First-principles data

At the MACE-MPA-0 (machine-learned potential) level, Mg2Hg2S3Se (Cmm2, no. 35) (in the Mg2Cd2S3Se lattice) shows an incompressibility of 53 GPa.

At the HSE06+D3 level, AlInSi2S6 (P312, no. 149) shows an incompressibility of 32 GPa.

According to PET-OMat-S (machine-learned potential), MoRuCoSi3 (Pmm2, no. 25) has an incompressibility of 176 GPa.

According to DFT-r2SCAN, Mg2Pt9Ni (P4/mmm, no. 123) has an incompressibility of 223 GPa.

At the DFT-PBEsol level, Ca3GdNP2 (Immm, no. 71) shows an incompressibility of 71 GPa.

At the SevenNet-0 (machine-learned potential) level, CoNi2Ag3Pt6 (Pm, no. 6) shows an incompressibility of 170 GPa.

At the DFT-PBEsol level, vanadium hemicarbide (P-3m1, no. 164) shows an incompressibility of 238 GPa.

According to DFT (LDA), Ta2Re (I4/mmm) has an incompressibility of 286 GPa.

According to GFN1-xTB (tight binding), GaAl4As5 (I-4m2, no. 119) has an incompressibility of 65 GPa.

According to DFT-PBEsol, AgAlGeSe4 (I-4, no. 82) has an incompressibility of 37 GPa.

At the optB88-vdW level, Cs2CdPb (Cmcm, no. 63) shows an incompressibility of 14 GPa.

According to DFT-r2SCAN, Al8Sn (I4/mmm, no. 139) has an incompressibility of 81 GPa.